First-principles data

the reaction CH₃CCHC(CH₂)O* + O* → CH₂CCHC(CH₂)O* + OH* on the Mo(110) surface was studied in harmonic transition-state theory on RPBE//rev-vdW-DF2, where its log10 of the forward rate constant in s⁻¹ (200 °C, per site at unit coverages) equals -2.7, its log10 of the forward rate constant in s⁻¹ (300 °C, per site at unit coverages) equals 0.0, its log10 of the forward rate constant in s⁻¹ (400 °C, per site at unit coverages) equals 1.9 and its log10 of the backward rate constant in s⁻¹ (300 °C, per site at unit coverages) equals 8.6.
the reaction Ru(CH2CHCH2)2* + H* → Ru(CH2CHCH2)* + CH3CHCH2* on Ru(0001) was studied in harmonic transition-state theory on rev-vdW-DF2 (remark: this method missed its lab check on barriers; the barrier may be far too high, as the path may not begin at the reactant's lowest pose), where its log10 of the forward rate constant in s⁻¹ (200 °C, per site at unit coverages) equals -3.8, its log10 of the forward rate constant in s⁻¹ (300 °C, per site at unit coverages) equals -0.7, its log10 of the forward rate constant in s⁻¹ (400 °C, per site at unit coverages) equals 1.5 and its log10 of the backward rate constant in s⁻¹ (300 °C, per site at unit coverages) equals 1.6.